First-principles data

We ran dielectric-dependent r2SCAN hybrid on r2SCAN geometries on interstitial Cu at the 90° Shockley partial in Ge [Fd-3m] (Burgers vector 1/6⟨112⟩, line along ⟨110⟩, glide plane (111), core structure: glide set, with the double-period reconstruction, one defect per 16.1 Å of line) (remark: the same calculation in r2SCAN missed its lab check in Si; an electronic state is unsure) and found that its defect–dislocation binding energy at midgap E_F, q = -1 at the core and q = +1 in the bulk, positive for attraction is 0.47 eV.
We ran a collision-limit estimate on CCSD(T)//PBE0-D3(BJ) with Lindemann falloff on the gas-phase reaction Hhfac → CF3C(OH)CHCO + CF3 (Hhfac: hexafluoroacetylacetone (enol), hfac: hexafluoroacetylacetonate) (remark: not checked against measurements) and found that its upper bound on the rate constant as log10(k/s⁻¹), 300 °C, 100 Pa N2 is -13.8.
When Ta(NH2)Cp adsorbed on N-terminated ε-TaN(10-11) is calculated with rev-vdW-DF2 (remark: this method missed its lab check), the ΔE_f [Ta(s), CH4(g), NH3(g), H2(g) reference] is 2.38 eV.
We ran transition-state theory on rev-vdW-DF2//r2SCAN+rVV10 on MoO2Cl2 adsorbed on a full inhibitor layer of thiophene (bound by thiophene → C4H4S*; 2.6 per nm²), less one molecule per cell, on bare Mo(110) slab (1.54 nm² cell) (remark: not checked against measurements; with estimated vibrations) and found that its Arrhenius E_des for intact molecular desorption at 400 °C is 4.79 eV, its common logarithm of k_des in s⁻¹ for the molecularly adsorbed species leaving intact at 250 °C is -28.1, its common logarithm of k_des in s⁻¹ for the molecularly adsorbed species leaving intact at 400 °C is -17.7 and its common logarithm of k_des in s⁻¹ for the molecularly adsorbed species leaving intact at 550 °C is -11.2.
When the point defect Ti_Si in Si (neutral, 1e20 defects/cm³) is calculated with r2SCAN + T-matrix and Boltzmann transport (remark: this method missed its lab check), the phonon thermal conductivity at room temperature with mean free paths limited to 20 nm by boundary scattering is 12.7 W m-1 K-1, the phonon thermal conductivity at room temperature with mean free paths limited to 100 nm by boundary scattering is 23.8 W m-1 K-1 and the phonon thermal conductivity at room temperature with mean free paths limited to 1000 nm by boundary scattering is 37.9 W m-1 K-1.
We ran one-shot HSE06 on r2SCAN+rVV10 orbitals and geometries on a (10-10) slab in vacuum with 6 cation layers cleaved from bulk wurtzite ZnO (space group P6_3mc) (at -2% biaxial strain, bare) (remark: this method missed its lab check; the k-mesh can miss a band edge) and found that its ionisation potential from the bulk valence band maximum averaged over the two faces is 7.33 eV.
We ran r2SCAN+rVV10 on one molybdenum atom on an unsupported 1T-ZrS2 monolayer with two sulfur vacancies, one on each side, at the closest possible distance (where it lands, in a periodic sheet of 46 atoms) and found that its ε_HOMO relative to E_vac on the atom's side is -5.29 eV and its lowest unoccupied level relative to vacuum on the atom side is -5.00 eV.
When atomic O adsorbed on Ir(111) precovered with 1.2 (EtCp) per nm² (1.61 nm² cell) is calculated with rev-vdW-DF2, the sum of net atomic Bader charges over the adsorbate is -0.78 e, the change in work function due to adsorption is 0.04 eV and the maximum harmonic vibrational wavenumber of the adsorbate is 489 cm^-1.
When a free-standing (001) film of 8 cation layers cut from tetragonal (P42/nmc) HfO2 (indexed on a 3.6 × 3.6 × 5.2 Å cell, with 2 × (O replaced by 2 F) on each face per 25 Å² cell) is calculated with r2SCAN+rVV10 (remark: not checked against measurements; the film left that phase as it relaxed, and what it became depends on the search), the interlayer separation Δz between cation planes 1 and 2 (plane 1 at the surface, two-face average) is 2.547 Å, the interlayer separation Δz between cation planes 2 and 3 (plane 1 at the surface, two-face average) is 2.526 Å, the interlayer separation Δz between cation planes 3 and 4 (plane 1 at the surface, two-face average) is 2.531 Å and the interlayer separation Δz between cation planes 4 and 5 (plane 1 at the surface, two-face average) is 2.528 Å.
When CdTe [F-43m] (in tension along [110], other stresses relaxed) is calculated with r2SCAN meta-GGA, the stored elastic energy at 26.2% elongation is 172.3 meV atom⁻¹ and the stored elastic energy at 27.5% elongation is 182.3 meV atom⁻¹.
We ran r2SCAN ΔSCF on HSE06 geometries on an O atom (bonded to 3 Hf at 1.97 to 2.26 Å; 5.7 Å into the amorphous HfO2 from the interface) in a stack of amorphous InGaZnO4 with an amorphous HfO2 overlayer (remark: atoms' shifts narrowly missed their lab check; one small model of the interface; the band offset between the layers probably has the wrong sign) and found that its O 1s CLS vs. mean BE inside a-InGaZnO4 is -1.04 eV.
We ran HSE06//r2SCAN+rVV10 on the reconstructed hydroxylated (0001) surface of hexagonal La2O3 with 7.5 of its OH groups per nm² replaced by chlorine (1.20 nm² cell) (remark: a rebuilt layer, which a real surface needn't reach) and found that its ΔE_vac vs. the unmodified surface (referenced to the potential deep in the slab) is 3.16 eV.
When a regular Si-O bond near the interface of HfO2/SiO2 on Si0.75Ge0.25(001) strained to Si (0.5 Å into the amorphous SiO2 from interface 1, the upper (001) face of Si0.75Ge0.25 against SiO2, total charge 0, reaction: Si-O + H2O → Si-OH + H-O) is calculated with HISS (remark: one path at one site in one model; may include a change elsewhere in the stack; not checked against measurements), the forward activation energy is 2.84 eV.
We ran optB88-vdW//rev-vdW-DF2 on the surface reaction AlH2Cl* → AlHCl* + H* on the Al-terminated γ-TiAl(110) surface (remark: the same calculation in rev-vdW-DF2 missed its lab check; a bond is so stretched that an adsorbate may be little more than its pieces) and found that its E_TS − E_IS, with the adsorbed reactant as initial state is 0.16 eV.
When YZn5 [P6/mmm] (r2SCAN structure) is calculated with r2SCAN with spin–orbit coupling, the resistivity–mean free path product for transport along a, constant-λ approximation is 14.5 ×10⁻¹⁶ Ω m², the ρ₀λ product along c (constant mean free path approximation) is 13.0 ×10⁻¹⁶ Ω m² and the ρλ product (constant mean free path, from the direction-averaged conductivity) is 14.0 ×10⁻¹⁶ Ω m².
When F-atom loss on electron ionization of gaseous CHFI2 (products: CHI2⁺ + F + 2 e⁻) is calculated with ωB97M-V//ωB97X-D3(BJ), the 0 K thermochemical threshold energy is 12.29 eV.